Computed values

## Cr2NbC2 (R-3m), +1.5% strain applied along the [1-100] axis
r2SCAN+SOC results
remark: doubtful: this method may have relaxed the cell to another structure than the given one
applied uniaxial stress (σ > 0 for tension): 5.005 GPa